Calculated properties

V5Ge3 (space group I4/mcm)
functional: GGA-PBEsol
DOS near EF (about ±0.4 eV): 0.773 states/eV per atom

Ag5CuSn2 (space group P21/m)
functional: GGA-PBE
DOS near EF (about ±0.4 eV): 0.253 states/eV per atom

RhIr2NbO8 (space group Imm2)
functional: GGA-PBEsol
DOS near EF (about ±0.4 eV): 0.348 states/eV per atom

CrMnV2O8 (space group C2/m), +1% biaxial strain in the (001) plane, other dimensions held
functional: DFT-LDA
remark: doubtful
DOS near EF (about ±0.4 eV): 0.336 states/eV per atom

MnNbS4 (space group Amm2), biaxially strained by +2.4% in the (100) plane, cell otherwise fixed
functional: GGA-PBE
remark: doubtful
DOS near EF (about ±0.4 eV): 0.438 states/eV per atom

Pd3Ni5Si8 (space group Pm)
functional: GGA-PBE
DOS near EF (about ±0.4 eV): 0.302 states/eV per atom

Ru2CoNiSi8 (space group Cm), -2% strain applied along the [010] axis
functional: GGA-PBEsol
DOS near EF (about ±0.4 eV): 0.280 states/eV per atom
strain energy Es: 2.416 meV/atom
uniaxial stress (+ tensile, − compressive): -2.723 GPa

Mo6MnSe8 (space group R-3)
functional: GGA-PBE
remark: doubtful
DOS near EF (about ±0.4 eV): 0.437 states/eV per atom
spin polarisation near the Fermi level: 14.19 %

AgSe (space group Fm-3m)
functional: GGA-PBEsol
remark: doubtful
DOS near EF (about ±0.4 eV): 0.464 states/eV per atom

Fe7CoPdNi5 (space group P4mm), -1% biaxial strain in the (001) plane
functional: vdW-DF-C09
DOS near EF (about ±0.4 eV): 0.940 states/eV per atom
spin polarisation near the Fermi level: -20.80 %
maximum site-projected spin moment: 2.600 Bohr magnetons

Ba3TaTi2O9 (space group P4/mmm), +2.25% [100]/[001] shear strain
functional: GGA-PBE
remark: doubtful
DOS near EF (about ±0.4 eV): 0.196 states/eV per atom

Co3V4Sn4 (space group P3m1), in the unit cell of Co3Ni4Sn4
functional: revTPSS
remark: doubtful
DOS near EF (about ±0.4 eV): 0.951 states/eV per atom
spin polarisation near the Fermi level: -19.13 %
maximum site-projected spin moment: 1.165 Bohr magnetons

NiMn (space group P4/mmm), +1.5% strain applied along the [001] axis
functional: GGA-PBEsol
remark: doubtful
DOS near EF (about ±0.4 eV): 0.954 states/eV per atom

TaNbC2 (space group R-3m)
functional: GGA-PBEsol
DOS near EF (about ±0.4 eV): 0.325 states/eV per atom
ΔE relative to the P3m1 configuration: -1.398 meV/atom

InB5As2Sb4 (space group P3m1)
functional: MS2
DOS near EF (about ±0.4 eV): 0.097 states/eV per atom

Cu6AsPO8 (space group P23)
functional: r²SCAN
remark: doubtful
DOS near EF (about ±0.4 eV): 0.128 states/eV per atom

Ti5Nb2N7 (space group C2/m), biaxial ε∥ = +2.25%, (010) plane
functional: GGA-PBE
DOS near EF (about ±0.4 eV): 0.464 states/eV per atom
strain energy Es: 16.85 meV/atom
average in-plane stress (tensile positive): 11.67 GPa

NbTiSi4 (space group C2/m), biaxially strained by +1.5% in the (001) plane, cell otherwise fixed
functional: GGA-PBEsol
DOS near EF (about ±0.4 eV): 0.418 states/eV per atom
strain energy Es: 6.689 meV/atom
average in-plane stress (tensile positive): 4.489 GPa

Mo2Ni3P (space group P63/mmc), biaxial ε∥ = -1.5%, (10-10) plane
functional: WC
DOS near EF (about ±0.4 eV): 0.823 states/eV per atom

Co2NiSi6 (space group Cmmm)
functional: GGA-PBE
DOS near EF (about ±0.4 eV): 0.268 states/eV per atom
ΔE relative to the I4/mmm configuration: -2.951 meV/atom

CdZnV4O8 (space group F-43m)
functional: DFT-LDA
DOS near EF (about ±0.4 eV): 0.524 states/eV per atom
spin polarisation near the Fermi level: 7.42 %
maximum site-projected spin moment: 0.450 Bohr magnetons

TaWTi6C8 (space group P2/m), -2.25% strain applied along the [010] axis
functional: PW91
DOS near EF (about ±0.4 eV): 0.260 states/eV per atom

HfTiGe2 (space group Pmmn)
functional: GGA-PBE
DOS near EF (about ±0.4 eV): 0.504 states/eV per atom

TlTi5Se8 (space group C2/m)
functional: GGA-PBE
DOS near EF (about ±0.4 eV): 0.718 states/eV per atom